Simulation summary

Compound; Symmetry; Functional; Reflectance (450 nm) [%]; Reflectance (550 nm) [%]; Reflectance (633 nm) [%]; Reflectance (650 nm) [%]
intermetallic TiPt3Zn2; P-3m1, no. 164; r2SCAN; 41; 47; 54; 55
titanium niobium indium carbide (Ti3NbIn2C2); P3m1, no. 156; r2SCAN; 49; 50; 49; 49
titanium palladium carbide (Ti3PdC); Cmcm, no. 63; r2SCAN; 42; 48; 58; 57
uranium iron silicide (UFeSi); Pnma, no. 62; r2SCAN; 52; 53; 56; 57
scandium tantalum carbide (ScTa4C5); R-3m, no. 166; r2SCAN; 35; 34; 45; 47
barium lanthanum aluminum antimonide (Ba2LaAl2Sb4); C2/m, no. 12; r2SCAN+rVV10; 42; 36; 37; 37
zirconium nitride (Zr2N); I41/amd, no. 141; r2SCAN; 49; 51; 54; 55
MnCo2Zn; P4/mmm; r2SCAN; 54; 54; 52; 52
mercury thallium oxide (Hg3Tl4O2); C2/m, no. 12; r2SCAN+rVV10; 47; 46; 48; 49
Nb3Rh; Fm-3m; r2SCAN; 68; 73; 73; 73
intermetallic Mg3Ga2Al; Ibam, no. 72; r2SCAN; 77; 74; 71; 70
intermetallic HfAu2; I4/mmm, no. 139; r2SCAN; 51; 47; 42; 42
TiCu3; Pmmn; r2SCAN; 45; 49; 53; 54
Ca2Cu7Al3; P2/m; r2SCAN; 43; 65; 75; 77
intermetallic La4Ga2Sn5; P2/m, no. 10; r2SCAN; 49; 51; 52; 52
magnesium silver germanide (MgAg6Ge); P4/mmm, no. 123; r2SCAN; 57; 80; 82; 82